DFT results

According to r2SCAN+rVV10, the etch step (*Si)GeCl3 + Cl2(g) → *SiCl + GeCl4(g) (Cl2 breaking the last Ge-Si back bond; once the site has reacted with 2 Cl2; Ge in place of the reacting Si atom) on dimer-reconstructed Si(100)-(2×1) surface with each dimer atom capped by one Cl (1.18 nm² supercell) (remark: includes the strain of a crowded layer) has a zero-point correction to the reaction energy (from the separated reactants to the separated products) of 0.04 eV.